First-principles data

MgGaON (Pca21); DFT (r2SCAN); hole effective mass along c: 0.66 m_0; m*_h,a: 2.9 m_0
Tl2HgSnS4 (I-42m, no. 121); r2SCAN+rVV10; m* of holes parallel to the (001) plane: 0.48 m_0; hole effective mass along c: 1.6 m_0
KBeScSe3 (Cmcm, no. 63); DFT (r2SCAN); m*_h,a: 0.21 m_0; hole effective mass along c: 1.8 m_0; hole effective mass along b: 4.7 m_0
Ba6Nb2O11 (P1, no. 1); DFT (r2SCAN); hole effective mass at 27° from the b axis: 5.6 m_0; hole effective mass at 28° from the a* axis: 9.6 m_0
CmMnPO (P4/nmm, no. 129); DFT (r2SCAN); m* of holes parallel to the (001) plane: 0.54 m_0; hole effective mass along c: 20 m_0
CuTi2O2(PO4)2 (P2_1/c, no. 14); DFT (r2SCAN); hole effective mass along c: 22 m_0
(C6H8N2)(C6Br2F4) (P-1); r2SCAN+rVV10; hole effective mass m_h* at 7° to the [111] axis: 2.9 m_0; hole effective mass m_h* at 16° to the [11−1] axis: 6.1 m_0; hole effective mass m_h* at 20° to the [1−10] axis: 11 m_0
CaHgAl2Br8 (R-3, no. 148); r2SCAN+rVV10; m* of holes parallel to the (001) plane: 5.3 m_0
CdIn2I2Br2 (C2/m, no. 12); r2SCAN+rVV10; hole effective mass at 11° from the a* axis: 0.85 m_0; hole effective mass along b: 1.1 m_0; m_h* (11° from c): 1.4 m_0
LiAgFeBr5 (C2/c); r2SCAN+U+rVV10; hole effective mass m_h* at 5° to the [101] axis: 1.9 m_0; hole effective mass along b: 8.1 m_0; hole effective mass m_h* at 2° to the [10−1] axis: 9.8 m_0
C16H12I2 (R-3m, no. 166); r2SCAN+rVV10; m* of holes parallel to the (001) plane: 2.1 m_0; hole effective mass along c: 1.4 m_0
MgNiO3 (R-3); r2SCAN+U; m* of holes parallel to the (001) plane: 4.6 m_0; hole effective mass along c: 5.6 m_0
K3ScF6 (P21/c); DFT (r2SCAN); hole effective mass at 2° from the c* axis: 19 m_0; hole effective mass along b: 26 m_0
SiH2Se (Pnna, no. 52); r2SCAN+rVV10; hole effective mass along b: 0.63 m_0; m*_h,a: 1.1 m_0; hole effective mass along c: 2.1 m_0
FrFe2S3 (Cmcm, no. 63); r2SCAN+rVV10; hole effective mass along c: 4.0 m_0; m*_h,a: 11 m_0; hole effective mass along b: 22 m_0
Tl3UCl7 (P1); r2SCAN+U; hole effective mass m_h* at 19° to the [111] axis: 2.4 m_0; hole effective mass at 5° from the b axis: 8.0 m_0; hole effective mass m_h* at 10° to the [10−1] axis: 8.3 m_0
PSeS3 (P2_1/c, no. 14); r2SCAN+rVV10; hole effective mass at 2 degrees from the crystallographic a direction: 1.1 m_0; hole effective mass at 2° from the c* axis: 2.6 m_0; hole effective mass along b: 2.9 m_0
Sm2USe5 (Pnma, no. 62); r2SCAN+rVV10; hole effective mass along b: 0.68 m_0; hole effective mass along c: 4.7 m_0
C12H12N10NiO4S2 (P-1, no. 2); r2SCAN+rVV10; hole effective mass m_h* at 19° to the [110] axis: 6.7 m_0; hole effective mass m_h* at 19° to the [1−10] axis: 31 m_0
C16H18N2O (P-1, no. 2); r2SCAN+rVV10; m*_h,a: 17 m_0
SrGa2Te4 (I422, no. 97); r2SCAN+rVV10; m* of holes parallel to the (001) plane: 0.96 m_0; hole effective mass along c: 0.19 m_0
EuHAt (P4/nmm, no. 129); r2SCAN+rVV10; m* of holes parallel to the (001) plane: 22 m_0
Fr4CdBi2 (R-3m); r2SCAN+rVV10; m* of holes parallel to the (001) plane: 1.0 m_0; hole effective mass along c: 1.3 m_0
Sr2CaAsN (P4/mmm, no. 123); r2SCAN+rVV10; m* of holes parallel to the (001) plane: 0.37 m_0; hole effective mass along c: 0.66 m_0